DFT results

crystal; case; method; remark; reaction enthalpy at 298 K [eV]
reaction Mo(acac)3(g) + 7/3 BH3(g) → Mo(s) + 7/3 BH2OC(CH3)(CHC(CH3)(O))(g) + 4/3 C2H4(g) + 2/3 CO2(g) + 5/6 H2(g); acac: acetylacetonate; ωB97M-V with measured sublimation enthalpies; this method missed its lab check; -3.10
reaction Rh(acac)3(g) + 69/2 H2O2(g) → Rh(s) + 15 CO2(g) + 45 H2O(g); acac: acetylacetonate; ωB97M(2) with measured sublimation enthalpies; the same calculation in ωB97M-V missed its lab check; -114.20
the reaction Ru(acac)2(CO)2(g) + 18 H2O(g) → Ru(s) + 12 CO2(g) + 25 H2(g); acac: acetylacetonate; ωB97M(2) with measured sublimation enthalpies; the same calculation in ωB97M-V missed its lab check; 7.76